Crystal & Space group & Case & Theory & Remark & net magnetic moment μ [μB per atom] \\
\hline
tetragonal Mg$_5$CuNi$_2$O$_8$ & No. 123 & - & r²SCAN & doubtful & 0.19 \\
TiCo4Cu & F-43m & - & LDA & doubtful & 0.60 \\
hexagonal LaCmBr$_3$Cl$_3$ & No. 174 & ε = +3% along [11$\bar{2}$0], all other strain components zero & r²SCAN50 & - & 0.88 \\
cubic MnFe$_{11}$Ir$_4$ & No. 221 & +1.6% equibiaxial strain in (001) & r²SCAN+rVV10 & - & 2.45 \\